Computed values

We ran DFT-PBEsol on O substituting for N (site 4 of 6) in HfZr4MoN6 (P3m1) (1 in 24) and found that its energy of substitution is -1.57 eV.

When a N_O center (next to 6 Sr) in ordered Sr0.75Ca0.25O (Pm-3m) (1 of 16 replaced) is calculated with r²SCAN+D4, the energy of substitution is 5.99 eV.

We ran r²SCAN+SOC on a Hf_Ti center in Ti2RuAu (P4/mmm) (1 of 16 replaced) and found that its energy of substitution is -0.13 eV.

When an I_Se center (site 2 of 2) in Pt3Se4 (R-3m) (1 of 16 replaced) is calculated with DFT (LDA) (remark: doubtful: it includes the strain energy of another functional's geometry), the energy of substitution is 0.11 eV.

When a S_C center in Ti3AlC2 MAX phase (1 of 16 replaced) is calculated with DFT-PBEsol, the energy of substitution is -0.24 eV.

When an Ag_Mg center in CaMg2Ir (Cmcm) (1 of 16 replaced) is calculated with optB88-vdW (remark: doubtful: it includes the strain energy of another functional's geometry), the energy of substitution is 0.46 eV.

When a vanadium-on-Ti substitution (site 1 of 2) in hexagonal BaTiO3 (1 of 6 replaced) is calculated with hybrid DFT (HSE06) (remark: doubtful: it includes the strain energy of another functional's geometry), the energy of substitution is 2.13 eV.

When an As_S center in Zr3SSe4Te (P3m1) (1 of 4 replaced) is calculated with HSE06+D3(BJ), the energy of substitution is 2.35 eV.

We ran rVV10 on a Cd_Cu center in LaCu2Sb2Se2O4 (Fmmm) (1 of 6 replaced) (remark: doubtful: it relaxed to a cell whose proportions differ from the given one's by over 8%) and found that its energy of substitution is -0.32 eV.

We ran DFT (LDA) on a F_C center in Nb3Al2C (P4132) (1 of 4 replaced) (remark: doubtful: it includes the strain energy of another functional's geometry) and found that its energy of substitution is -0.86 eV.

We ran SOGGA on an In_Tl center in Li2Tl (Cmcm) (1 of 12 replaced) and found that its energy of substitution is -0.11 eV.

We ran r²SCAN+rVV10 on a Ti_Sc center (4-fold site) in CaMgSc4O8 (R3m) (1 of 16 replaced) (remark: doubtful: the run may have ended in a false, metastable or unconverged electronic or spin state) and found that its energy of substitution is 2.33 eV.

When Sn substituting for Tl in Na2AgTlF6 (R3) (1 in 4) is calculated with DFT-PBEsol, the energy of substitution is -2.67 eV.

When Sn substituting for Al in Ti4Al (C2/c) (1 in 6) is calculated with DFT-PBEsol, the energy of substitution is -0.40 eV.

When a Zn_In center in Mg2CuInSe4 (Cm) (1 of 6 replaced) is calculated with MACE-MPA-0 (machine-learned potential), the energy of substitution is -0.13 eV.

When P substituting for S in beta-HgS (F-43m) (1 in 16) is calculated with hybrid DFT (HSE06), the energy of substitution is 1.73 eV.

We ran DFT-PBEsol on a Mo_Nb center in orthorhombic KNbO3 (1 of 6 replaced) and found that its energy of substitution is 2.67 eV.

When a Li_Au center in Co2AuSi4 (R-3m) (1 of 4 replaced) is calculated with DFT-PBEsol, the energy of substitution is 0.33 eV.

When a Sb_Si center in ZnSiO3 (Ibam) (1 of 8 replaced) is calculated with hybrid DFT (HSE06), the energy of substitution is 6.39 eV.

When Se substituting for F in Cs3SO4F (P-43m) (1 in 4) is calculated with DFT (r2SCAN), the energy of substitution is 6.04 eV.

We ran DFT-PBEsol on an Ir_Mo center (site 1 of 2) in beta′-MoO3 (P21/c) (1 of 8 replaced) and found that its energy of substitution is 6.38 eV.

When a Pt_Sb center in Sb2Se2Te (R-3m) (1 of 26 replaced) is calculated with DFT (r2SCAN) (remark: doubtful: it includes the strain energy of another functional's geometry), the energy of substitution is 0.48 eV.

We ran SevenNet-l3i5 (machine-learned potential) on a Mo_Cr center (8-fold site) in Cr5Ge3C (P63/mcm) (1 of 20 replaced) and found that its energy of substitution is -0.03 eV.

We ran MACE-MPA-0 (machine-learned potential) on an Au_Ni center (next to 2 Co, 3 Ni and 6 Si) in Co3Ni3Si4 (Pmm2) (1 of 12 replaced) and found that its energy of substitution is 1.02 eV.